gallium(III) nitride (GaN), Mn-vacancy pair (Mn_Ga–V_N), charge 0, spin 5/2, about Cs symmetry, nucleus: Ga with 4 N at 1.92 to 1.97 Å, 3.25 Å from the atom with the most spin, mean of 2 alike
functional: DFT-HSE06
remark: the isotropic part lacks core polarization
gallium-69 contact hyperfine constant: 7.88 MHz
b(⁶⁹Ga) (axial hf term, A∥ = a + 2b): 0.67 MHz